S4TiZr in P21/m, No. 11 by GGA-PBE => D_calc 3.849 g/cm³, mean nearest-neighbour (NN) spacing 2.492 Å, a-axis lattice constant 6.476 Å, unit-cell edge length b 3.733 Å, c-axis length 10.03 Å, β (conventional cell) 107.9 degrees
Cr2LaO6Y in R3, No. 146, uniaxial [0001] strain of +2% by GGA-PBE => average strain perpendicular to the loading direction -0.170 %
hcp Ni in P63/mmc by GGA-PBEsol (remark: doubtful) => avg. Fermi velocity vF 1.949 10⁵ m/s
aluminium tantalate (AlTaO4) in C2/m, No. 12 by GGA-PBEsol (remark: without LO-TO splitting) => highest-frequency Γ mode without LO–TO splitting 943 cm^-1
La2Y3LuO9 in Cm, -3% biaxial strain in the (100) plane, other dimensions held by SevenNet-0 (machine-learned potential) => strain energy per atom 29.31 meV atom⁻¹, mean in-plane stress (negative in compression) -11.27 GPa
PbS3Sn in R3m, No. 160 by rev-vdW-DF2 => D(E) averaged from about 0.2 eV below to about 0.2 eV above EF 0.155 states/eV per atom
ClHOSn in Pmm2, No. 25 by SevenNet-0 (machine-learned potential) => mean atomic volume 17 A^3/atom
Cr5O12Tl7 in C2/m, No. 12 by PBE+U => net magnetization 0.6 μ_B/atom
Cl2CsITi in P4/mmm, No. 123 by r²SCAN => net magnetization 0.4 μ_B/atom
4H-germanium in P63/mmc, No. 194, [1-100], [11-20] shear strain component = +5.4% by HSE06 (remark: doubtful: the step to a band edge, which was taken from another method's bands, may not hold here) => calculated electronic band gap 0.0 eV
B4HfTi in P6/mmm, No. 191, uniaxial [0001] strain of +3.6% by WC => mean atomic volume 9 A^3/atom
Be4S3Se in P-43m, No. 215 by GGA-PBEsol => electron effective mass 0.34 m0
MnS2Se2Ti2 in C2/m, No. 12 by SevenNet-0 (machine-learned potential) => mean atomic volume 18 A^3/atom
α-quartz germanium oxide in P3221, No. 154 by GGA-PBEsol => formation energy -1.7 eV atom⁻¹; vs experiment: formation enthalpy -132.6 kcal/mol (hexagonal)
In7AlN6Sb2 in Pm by r²SCAN => mean atomic volume 19 A^3/atom
Mg4SSeTe2 in P-42m, +1% biaxial strain in the (001) plane, other dimensions held by GGA-PBEsol => mean nearest-neighbour (NN) spacing 2.591 Å, shortest Mg–neighbor distance in the first coordination shell 2.514 Å, d_max from Mg to its first coordination shell 2.770 Å
GeBi2Te4, sheet, +2% biaxial strain in its plane by HSE06@PBE => calculated electronic band gap 1.2 eV
4H-Cu in P63/mmc, +1.5% uniaxial strain along [11-20] by LDA (remark: without LO-TO splitting) => highest-frequency Γ mode without LO–TO splitting 275 cm^-1
Mg8S5Se3 in P3m1 by WC => electron effective mass 0.23 m0
GeO12Si4Sn in C2, No. 5, (001)-plane biaxial strain: -1.6% by SevenNet-l3i5 (machine-learned potential) => mean atomic volume 14 A^3/atom
GeSi3Sn4 in Pmm2, No. 25 by rSCAN => mean atomic volume 28 A^3/atom
HfO8Zr3 in P4/mmm, No. 123, P = 4.5 GPa by LDA => mean atomic volume 10 A^3/atom
AgNb3PtW3 in Pmmm, No. 47 by r2SCAN+SOC => formation energy 0.1 eV atom⁻¹
lithium hexachloroniobate (LiNbCl6) in R-3, No. 148, uniaxial [0001] strain of -1.6% by GGA-PBEsol => calculated direct band gap 2.097 eV